First-principles data

The neutral N interstitial in Nb15In (Pm-3m, no. 221) (32-atom host supercell) was studied in r2SCAN, where its maximum host-atom displacement Δr_max equals 0.412 angstrom.
The neutral N interstitial in Ag3Sn (P6_3/mmc, no. 194) (24-atom host supercell) was studied in r2SCAN, where its maximum host-atom displacement Δr_max equals 0.218 angstrom.
Neutral interstitial Sb in CsKSb3 (Fmmm, no. 69) (30-atom host supercell) was studied in r2SCAN, where its maximum host-atom displacement Δr_max equals 0.781 angstrom.
The neutral O interstitial in Sc3Ga (Pm-3m, no. 221) (32-atom host supercell) was studied in r2SCAN, where its maximum host-atom displacement Δr_max equals 0.014 angstrom.
Within r2SCAN, the neutral O interstitial in ZrRh3Ge2 (P6_3/mmc, no. 194) (36-atom host supercell) is found to have a maximum host-atom displacement Δr_max of 0.256 angstrom.
The neutral O interstitial in AuAg12Sn6 (R-3, no. 148) (38-atom host supercell) was studied in r2SCAN, where its maximum host-atom displacement Δr_max equals 0.384 angstrom.
Within r2SCAN, the neutral H interstitial in MgZr2Pt2 (P4/mbm, no. 127) (30-atom host supercell) is found to have a maximum host-atom displacement Δr_max of 0.236 angstrom.
The neutral H interstitial in V3MnGa2C2 (P3m1, no. 156) (32-atom host supercell) was studied in r2SCAN, where its maximum host-atom displacement Δr_max equals 0.088 angstrom.
A neutral N interstitial in Zr3IrRh2Zn3 (P31m) (27-atom cell) was studied in r2SCAN, where its maximum host-atom displacement Δr_max equals 0.395 angstrom.
Neutral interstitial U in uranium diantimonide (P4/nmm, no. 129) (24-atom host supercell) was studied in PBEsol, where its maximum host-atom displacement Δr_max equals 0.421 angstrom.
Within r2SCAN, the neutral O interstitial in Zr8C3N2 (C2/m, no. 12) (26-atom host supercell) is found to have a maximum host-atom displacement Δr_max of 0.076 angstrom.
A neutral S interstitial in Pb7STe6 (C2/m) (42-atom cell) was studied in r2SCAN, where its maximum host-atom displacement Δr_max equals 1.025 angstrom.